Computed values

| Formula | System | Theory | Remark | Result |
|---|---|---|---|---|
| CC(O)O/Ru(0001) adsorption system | - | rev-vdW-DF2 | - | shortest adsorbate-to-substrate C–Ru bond distance 1.98 Å; shortest adsorbate-to-substrate O–Ru bond distance 2.09 Å; adsorbate C–C bond length 1.52 Å; longest C–O bond in the adsorbed species 1.34 Å |
| O vacancy with added F near the interface of SiO2 on Si0.75Ge0.25(001) strained to Si | 1.8 Å deep in a-SiO2, measured from interface 1 | hybrid DFT (HSE06) | one site in one model; its depth differs with its charge; not checked against measurements | binding energy (positive if bound) relative to interstitial F 5.3 Å into the amorphous SiO2 (Fermi level at the VBM of Si0.75Ge0.25) 2.12 eV; binding energy (positive if bound) relative to interstitial F 5.3 Å into the amorphous SiO2 (Fermi level at mid-gap of Si0.75Ge0.25) 1.21 eV |
| 4H-SiC(0001) with single-bilayer steps and hydrogen passivation everywhere but the reaction site | reaction SiF4(g) → SiF3* + F* (dissociative adsorption; SiF3 goes to the C atom and F to the Si atom) at an atom of a step's edge and a top atom bonded to it (bare C and bare Si), 2.62 nm² supercell | HSE06-D3(BJ)//r2SCAN+rVV10 | not checked against measurements | pre-reaction adsorption energy, negative when bound -0.38 eV; reaction energy relative to the separated reactants -2.71 eV |
| m-phase HfO2(010) film between TiN(001) contacts | O atom (bonded to 4 Hf at 2.18 to 2.65 Å; 2.1 Å from the defect's centre; 3.8 Å into the monoclinic HfO2(010) from the electrode's outer plane) at interstitial H (1.7 Å into the monoclinic HfO2(010) from the electrode's outer plane) in a stack | LAK ΔSCF on r2SCAN geometries | atoms' shifts narrowly missed their lab check; one small model of the interface; the stack has a lower, rebuilt form; includes a wider rearrangement of the stack; atoms move off their sites; the shift's zero is unsure by a few tenths of an eV | ΔBE(O 1s) vs. the defect-free m-HfO2(010) mean at 3–5.5 Å from the metal -0.50 eV |
| single H2O inserted into amorphous In-Ga-Zn oxide (3:1:2 cation ratio) as an intact molecule or an OH pair | at a site beside a void where it rests at charge 0 as two hydroxyls, with O bonded to Ga at 2.10 Å, In at 2.31 Å, In at 2.42 Å, and O bonded to Ga at 1.93 Å, In at 2.12 Å, Zn at 2.40 Å | DD-PBE0 | a learned potential made the glass; not checked against measurements, and a related check on crystals missed; one site in one model; includes a lasting rearrangement of the glass | energy difference ΔE (two hydroxyls minus intact molecule) -0.81 eV |
| clean amorphous InGaZnO4 surface | surface Zn atom (bonded to 3 O, and to N of the adsorbate; 1.6 Å below the adsorbate-free surface's top heavy atom) beside intact adsorbed pyridine, adsorption density 0.86 nm⁻² | r2SCAN on r2SCAN+rVV10 geometries | one small patch, and a learned potential made the glass | ground-state q_Bader(Zn) 1.29 e; final-state Bader charge of Zn, including the core-hole charge 1.88 e |
| elementary step CH3C(CH)OH* + * → CH3C(C)OH* + H* on Ir(211) | - | optB88-vdW//rev-vdW-DF2 | not checked against measurements | ΔE_rxn (species adsorbed separately) -0.20 eV |
| a-Al2O3 (7.2 OH/nm²) | reaction Ti(NMe2)4 → TiC8H24N4(H)* (in which the surface's O-H bond parts, with what it took from the surface in brackets; Ti(NMe2)4 = tetrakis(dimethylamido)titanium), surface cell area 1.11 nm², p = 10 Pa | transition-state theory on rev-vdW-DF2//r2SCAN+rVV10 | this method missed its lab check on sticking probabilities; no saddle was found; one patch of a glass that a learned potential made; the product can fall back, so it assumes a further step that takes 1 s; the slab has a lower form | log10 of the net rate per site in s⁻¹ at 150 °C, for this reaction in the absence of competing ones 2.0; log10 of the net rate per site in s⁻¹ at 250 °C, for this reaction in the absence of competing ones -1.9; log10 of the net rate per site in s⁻¹ at 350 °C, for this reaction in the absence of competing ones -4.6; log10 of the net rate per site in s⁻¹ at 450 °C, for this reaction in the absence of competing ones -6.4 |
| rearranged surface-fluorinated wz-ZnO(10-10) slab bearing F, with a further 2 F substituted for each of 1.5 O atoms per nm² | reaction O(surface) + F2(g) → 2 F(surface) + 1/2 O2(g), 1.34 nm² supercell | HSE06//r2SCAN+rVV10 | not checked against measurements; a rebuilt layer, which a real surface needn't reach | avg. reaction energy, zero to current coverage -4.58 eV |
| the gas-phase dissociative electron attachment e⁻ + CHFCl2 → CHFCl + Cl⁻ | - | PBE0-D3(BJ)//ωB97X-D3(BJ) | not checked against measurements | thermodynamic threshold energy at 0 K -0.17 eV |
| F-terminated m-HfO2(-111) (18.3 F nm⁻²) | Al atom (in CH3Al; bonded to C, and to 3 F of the surface) of reacted AlMe3 (split into CH3Al (on F) and C2H6 (with no bond to the surface)), adsorption density 0.76 nm⁻² | r2SCAN+rVV10 | the surface is metastable, as it has a lower form; other products may be lower | r(Al-C) 1.91 Å; minimum adsorbate–substrate bond length d(Al–F) 1.72 Å; max. Al-F bond length (adsorbate-substrate) 1.77 Å; perpendicular height above the outermost heavy atom of the adsorbate-free substrate 0.6 Å |
| Si | V_Si-mediated As_Si diffusion, path: the lowest for long-range travel, charge 0 | DD-r2SCAN | a rival form or path lies close; the same calculation in r2SCAN missed its lab check | lowest principal component of the activation elastic dipole tensor, transition state minus the orientation average of the ground state (positive if the crystal expands) -20.1 eV; second-largest eigenvalue of the migration dipole tensor P_sad − ⟨P_gs⟩, ground state averaged over its orientations, positive sign for dilation -2.2 eV; max. principal value of the migration dipole tensor, transition state minus orientational average of the ground state (> 0 for expansion) 3.2 eV |
| cyclo[C(CH3)CH2CH2CH2CH] adsorbed on Sc/Si-terminated ScSi(010) (axes c < a < b) | - | r2SCAN+rVV10//rev-vdW-DF2 | the same calculation in rev-vdW-DF2 missed its lab check on binding energies; the program warned about an electronic state | ΔG_ads (harmonic approximation, 200 °C, 10 Pa) 0.34 eV; ΔG_ads (harmonic approximation, 300 °C, 10 Pa) 0.60 eV; ΔG_ads (harmonic approximation, 400 °C, 10 Pa) 0.85 eV |
| amorphous In-Ga-Zn oxide (In:Ga:Zn = 1:1:4) | In atom (bonded to 5 O and 1 H; to 5 O without the defect; 2.04 Å from the defect) at interstitial H (charge -1; as H on metal; nearest metals Zn at 1.7 Å, In at 2.0 Å, Zn at 2.4 Å, Zn at 3.1 Å and Ga at 3.3 Å) | DFT (r2SCAN) | such values missed their lab check, which had only other elements; a learned potential made the glass; usually not the lowest form at this charge; the sign means little, as η is near 1 | ¹¹⁵In quadrupolar coupling constant C_Q 130 MHz; asymmetry η_Q of the quadrupole coupling tensor 0.97 |
| clean AlN(10-10) slab | Cl atom (in BCl2; bonded to B, and to Al of the surface) of reacted BCl3 (split into BCl2 (on Al and N) and Cl (on Al)), adsorption density 1.08 nm⁻² | PBEsol ΔSCF on r2SCAN+rVV10 geometries | its lab check passed, but had no case like this; other products may be lower | Cl 2p3/2 BE (vs. E_vac of the adsorbate-free surface, one-point calibration to experiment) 206.18 eV |
| GaSb | O on the Sb site (O_Sb) | r2SCAN+rVV10 | this charge state isn't settled | Bader charge of the O atom in charge state -1 -1.29 e |
| gaseous GaMe2(NMe3) | name: dimethyl(trimethylamine)gallium | r2SCAN-D4//ωB97X-D3(BJ) | not checked against measurements | vertical ionization energy 5.88 eV; IP_ad 4.80 eV; EA (adiabatic) 0.37 eV; anion VDE 0.86 eV |
| non-crystalline SiBCN with 8 atom % H (represented by Si28B24N54C8H10) | one He atom, at the bottleneck in one glass model, encircled by 3 Si, 4 B, 1 C and 6 N atoms, centred 1.46 Å from the closest atom of the undistorted host, tightest contact 1.74 Å from guest He to host H | rev-vdW-DF2 on r2SCAN+rVV10 geometries | not checked against measurements; the glass is a bond-switching model | permeation barrier (highest point on the lowest-barrier path through the glass, relative to the free gas) 0.51 eV; diffusion barrier (highest point on the lowest-barrier path through the glass, relative to the lowest-energy site) 0.57 eV |
| gaseous IrMeCl⁻ | singlet, rearranged, anion of: chloro(methyl)iridium | ωB97X-D3(BJ) | a ground state's spin is unsure | ZPVE 0.865 eV; min. harmonic vib. freq. 59 cm⁻¹; largest harmonic wavenumber 3009 cm⁻¹ |
| a-SiO2 (4.1 OH/nm²) | C atom (bonded to 3 H and C; one of 3 alike) of intact adsorbed AlEt3, adsorption density 0.69 nm⁻² | r2SCAN ΔSCF on r2SCAN+rVV10 geometries | not checked against measurements; one small patch, and a learned potential made the glass; the surface is metastable, as it has a lower form; at best metastable, as a reacted form is lower | C 1s core-level shift with respect to C bound to 3 H and one C in gas-phase triethylaluminum -0.73 eV; initial-state part of the C 1s shift (relative to C bonded to 3 H and C in gaseous AlEt3) -0.07 eV; final-state (screening) part of the C 1s shift (relative to C bonded to 3 H and C in gaseous AlEt3) -0.66 eV |
| Si3N4 with an amorphous structure | reaction Si-N + NH3 → Si-NH2 + H-N of one molecule with one Si-N bond, breaking one 1.65 Å bond picked so that both TS and product lie low in energy, where the target Si has 4 bonds to N and the outgoing N has 3 to Si, the breaking one meeting the others at 118° and 132° | r2SCAN+rVV10 | a learned potential made the glass | zero-point vibrational energy correction for the pre-reactive complex with respect to the separated molecule and glass 0.13 eV |
| amorphous indium-gallium oxide (1:2 In:Ga) | In atom (with a share of the trapped electrons; neighbours O at 2.08, 2.15, 2.16, 2.23 and 2.30 Å; nearest metal In at 2.72 Å; 5.31 Å from the defect) at interstitial H (charge -1; as a hydroxyl; nearest metals Ga at 2.4 Å, In at 2.5 Å, In at 2.8 Å, Ga at 2.9 Å and Ga at 3.0 Å) | DFT (r2SCAN) | such values missed their lab check, which had only other elements; a learned potential made the glass; it may ionize in a larger cell; metals trap two of the electrons, and in HSE06 such forms are almost never as stable as charge +1 | ¹¹⁵In quadrupolar coupling constant C_Q 211 MHz; asymmetry η_Q of the quadrupole coupling tensor 0.10 |
| Al(acac) adsorbed on Al/Ir-terminated IrAl(110) | acac: acetylacetonate | rev-vdW-DF2 | - | q_ads (Bader) 1.26 e; adsorption-induced work function change at a coverage of one adsorbate per 1.02 nm² -1.60 eV; highest unscaled harmonic adsorbate frequency ω_max 3121 cm⁻¹ |
| cleavage of the Si–O bond in the Ga silicate model cluster Si(OH)3-OGa(OH)2(H2O) by aqueous HF in the presence of H3O⁺ | 1 M pre-complexed etchant, +3 explicit H2O, associative route | PBE0-D3(BJ)/SMD//B3LYP-D4 | this method missed its lab check; the change with temperature is unreliable; the metal has fewer neighbors than in many solids, so may react far more easily than its film; the metal may hold too few waters; forms with a further bridge, which can be much lower, were left out | log10 k (Eyring, per bond, k in s⁻¹, 80 °C, 1 M preassociated etchant) 3.9 |